hydroxylated m-HfO₂(1̄11) slab with 2.3 singly coordinated and 2.3 bridge-bonded OH groups per nm² of surface, surface Hf atom (bonded to 6 O, and to O of the adsorbate; 1.6 Å below the adsorbate-free surface's top heavy atom) beside the adsorbed product of the step O-Sn(NMe2)3* + H2O → O-Sn(NMe2)2(OH)* + HNMe2 (earlier: Sn(NMe2)4 binds at O-H and loses NMe2 as HNMe2), coverage 0.76 per nm² by r2SCAN on r2SCAN+rVV10 geometries (remark: the product may have lower forms) → ground-state Bader charge of Hf 2.68 e, final-state partial charge on Hf from Bader analysis, including the charge of the core hole 2.83 e